| Formula | Space group | Case | Method | Remark | Result | lab value |
|---|---|---|---|---|---|---|
| Al4PBi2Sb | P3m1 | neutral P vacancy defect, 32 atoms/cell | DFT (PBE) | - | density of states N(E) averaged over approximately EF ± 0.4 eV 0.188 states/eV per atom | - |
| Ti3Co2NiSi3 | Amm2 | - | DFT (PBEsol) | - | density of states N(E) averaged over approximately EF ± 0.4 eV 0.729 states/eV per atom | - |
| Pt2S2SeTe | Pm | - | rVV10 | - | density of states N(E) averaged over approximately EF ± 0.4 eV 0.242 states/eV per atom | - |
| WMoN2 | P3m1 | Hf substituting for W (site 2 of 2), 1 in 8 | DFT (r2SCAN) | - | density of states N(E) averaged over approximately EF ± 0.4 eV 0.418 states/eV per atom | - |
| Ru7Rh3 | P3m1 | - | DFT (PBEsol) | - | density of states N(E) averaged over approximately EF ± 0.4 eV 0.957 states/eV per atom | - |
| YB2C2 | P4/mbm | Sc substituting for Y, 1 in 8 | LDA+SOC | - | density of states N(E) averaged over approximately EF ± 0.4 eV 0.167 states/eV per atom | - |
| Sc3AlN | Pm-3m | - | DFT (PBEsol) | - | density of states N(E) averaged over approximately EF ± 0.4 eV 0.429 states/eV per atom | - |
| Pt3Ni5Si8 | Pm | - | DFT (PBEsol) | - | density of states N(E) averaged over approximately EF ± 0.4 eV 0.308 states/eV per atom | - |
| CoNiSi4 | P4/mmm | - | DFT (PBE) | doubtful | density of states N(E) averaged over approximately EF ± 0.4 eV 0.200 states/eV per atom | - |
| RbBa3 | P63/mmc | - | DFT (LDA) | - | density of states N(E) averaged over approximately EF ± 0.4 eV 1.567 states/eV per atom | - |
| ZrZnP | P31m | As substituting for P (next to 3 Zn and 6 Zr), 1 in 9 | RPBE | - | density of states N(E) averaged over approximately EF ± 0.4 eV 0.532 states/eV per atom | - |
| Ta3AlC2 | P63/mmc | W substituting for Ta (6-fold site), 5.56% W | MS2 | - | density of states N(E) averaged over approximately EF ± 0.4 eV 0.216 states/eV per atom | - |
| ordered Sn0.5Ge0.25Si0.25 | R3m | In substitutional on Sn (next to 1 Si and 3 Sn), 1 out of 14 | DFT (PBE) | - | density of states N(E) averaged over approximately EF ± 0.4 eV 0.222 states/eV per atom | - |
| MgZrSb2 | R-3m | S substitutional on Sb, 1 out of 14 | DFT (PBEsol) | - | density of states N(E) averaged over approximately EF ± 0.4 eV 0.459 states/eV per atom | - |
| Nb2MoReS8 | Pmm2 | - | PBE+D3(BJ) | doubtful | density of states N(E) averaged over approximately EF ± 0.4 eV 0.245 states/eV per atom | - |
| Ti3PdSi4 | Pm | Bi substitutional on Si (site 4 of 4), 25% Bi substitution | TPSS | - | density of states N(E) averaged over approximately EF ± 0.4 eV 0.581 states/eV per atom | - |
| TaW3Mo2 | Cm | - | DFT (r2SCAN) | - | density of states N(E) averaged over approximately EF ± 0.4 eV 0.402 states/eV per atom | - |
| In2NAs | R3m | neutral As vacancy defect, 28 atoms/cell | DFT (PBE) | - | density of states N(E) averaged over approximately EF ± 0.4 eV 0.143 states/eV per atom | - |
| fcc iridium | Fm-3m | neutral interstitial N, 27 atoms/cell | DFT (r2SCAN) | - | density of states N(E) averaged over approximately EF ± 0.4 eV 0.874 states/eV per atom | - |
| Nb3CN2 | Amm2 | neutral C self-interstitial, 30 atoms/cell | DFT (r2SCAN) | - | density of states N(E) averaged over approximately EF ± 0.4 eV 0.233 states/eV per atom | - |
| IrTe2 | C2/m | Al substituting for Ir, under +0.75% of biaxial strain in the (11-20) plane, 25% Al | PBE+D3(BJ) | - | density of states N(E) averaged over approximately EF ± 0.4 eV 0.514 states/eV per atom | - |
| KLaFeTaO6 | P4mm | neutral O vacancy defect (site 4 of 4), 30 atoms/cell | DFT (r2SCAN) | not the ground state | density of states N(E) averaged over approximately EF ± 0.4 eV 0.177 states/eV per atom; spin polarization near the Fermi level -85.19 %; total spin magnetic moment of the cell 11.29 μ_B; largest local magnetic moment (spin contribution) 3.671 μ_B | - |
| ordered SnS1.5Te0.5 | P3m1 | neutral Te-on-Sn antisite (next to 3 S and 3 Te), 24 atoms/cell | rev-vdW-DF2 | doubtful | density of states N(E) averaged over approximately EF ± 0.4 eV 0.262 states/eV per atom | - |
| CsCl-type iron rhodium | - | - | DFT (PBEsol) | - | density of states N(E) averaged over approximately EF ± 0.4 eV 1.038 states/eV per atom; spin polarization near the Fermi level -52.24 %; largest local magnetic moment (spin contribution) 3.122 μ_B; Drude plasma energy ħω_p averaged over directions 5.919 eV; direction-averaged ρλ 7.417 10⁻¹⁶ Ω m² | ordered moment = 3.1 μB (ordered, for Fe, ferromagnetic phase, approximate) |
| CuZnO2 | P3m1 | neutral Zn vacancy defect, 36 atoms/cell | DFT (PBEsol) | - | density of states N(E) averaged over approximately EF ± 0.4 eV 0.795 states/eV per atom | - |
| titanium aluminide | P-6m2 | neutral Al vacancy defect, 36 atoms/cell | PW91 | - | density of states N(E) averaged over approximately EF ± 0.4 eV 1.122 states/eV per atom | - |
| Ir2PdNiGe4 | Pm | - | DFT (PBEsol) | - | density of states N(E) averaged over approximately EF ± 0.4 eV 0.283 states/eV per atom | - |
| MgAl3B8 | Pmmm | neutral Al vacancy (site 1 of 2), 48-atom cell | DFT (LDA) | - | density of states N(E) averaged over approximately EF ± 0.4 eV 0.110 states/eV per atom | - |
| In2GaAl3As6 | C2/m | neutral In vacancy defect, 36 atoms/cell | DFT (PBE) | - | density of states N(E) averaged over approximately EF ± 0.4 eV 0.370 states/eV per atom | - |
| Hf2Ti4C3N3 | C2 | S substitutional on N (site 2 of 3), 1 out of 9 | DFT (PBE) | - | density of states N(E) averaged over approximately EF ± 0.4 eV 0.321 states/eV per atom | - |
| Ga2NAs | R3m | Te substituting for As, 14.3% Te | DFT (PBE) | - | density of states N(E) averaged over approximately EF ± 0.4 eV 0.146 states/eV per atom | - |
| TaSnSe4 | P-3m1 | Sb substituting for Sn, 1 in 4 | PBE+D3(BJ) | - | density of states N(E) averaged over approximately EF ± 0.4 eV 0.385 states/eV per atom | - |